At the PBEsol level, Ni substituting for Si at the coincidence interface of Si-terminated NiSi2(111) with N-terminated TiN(111) (one antisite atom per 0.88 nm², matched at 7:12 surface cells, rotated by 10.9°, TiN strained by -2.8% and -2.8%) (remark: the same calculation in r2SCAN missed its lab check; an idealized interface, with no sites tried inside the TiN; the conductor would break within itself first; the fracture surfaces are metastable) shows a Rice-Wang change in the work of separation per antisite atom (negative if embrittling) (antisite atom on the NiSi2 fracture surface) of -0.69 eV.